Q: What does BEEF-vdW give for neutral Ni on the Ti site (9-fold site) in HfTi₂Ni₂Si₃ [Pm] (32-atom supercell, referenced to the pure elements) (remark: doubtful: it includes the strain energy of another functional's geometry)?
A: The formation energy is 0.85 eV.

Task: estimate the r2SCAN result for a neutral missing Ti atom (site 3 of 4) in Ti₈ZnSb₂ [P-1] (33-atom supercell, referenced to the pure elements).
Answer: formation energy 1.58 eV

Q: What does r2SCAN give for a neutral missing Ga atom in SrCuGaSi₂ [I-4m2] (25-atom supercell, referenced to the pure elements)?
A: The formation energy is 0.57 eV.

Task: estimate the HSE06 result for a neutral missing Sn atom (next to 2 Ge, 1 Si and 1 Sn) in Sn₃SiGe₄ [Amm2] (32-atom supercell, referenced to the pure elements) (remark: doubtful: it includes the strain energy of another functional's geometry).
Answer: formation energy 2.31 eV